First-principles data

Ta6In5 in P6_3/mmc, neutral indium vacancy (V_In) (next to 8 Ta), 44-atom cell, Ta-rich growth conditions by PET-MAD-S 1.6 (machine-learned potential) -> formation energy 2.82 eV
NiClI in R3m by DFT-LDA -> formation energy -0.52 eV/atom
Hf2ZrS4Te2, nanosheet by GGA-PBEsol -> IP 5.47 eV
Zn2SSe(11-20) surface in P3m1, 5.8 Å thin film by GGA-PBEsol -> electron affinity 3.52 eV
BiSbSe3 in R3m, nanosheet, layer number N = 1 by HSE (remark: doubtful) -> electron affinity 4.87 eV
Si4SSe7 in C2 by r²SCAN -> theoretical density 3.716 g/cm3, mean distance to the closest neighbouring atom 2.253 angstrom, a-axis length 10.75 angstrom, b-axis length 5.880 angstrom, c 10.85 angstrom, angle β between the conventional lattice vectors a and c 114.7 degrees
Ca4Sb2Se(11-20) surface in P-6m2, 12.4 Å thin film by MACE-MPA-0 (machine-learned potential) -> surface energy per unit area 0.54 J/m²
Hf2Sn2Se3S5 in Cm, sheet, 2 layers by PBE+D3(BJ) (remark: doubtful) -> electron work function 6.23 eV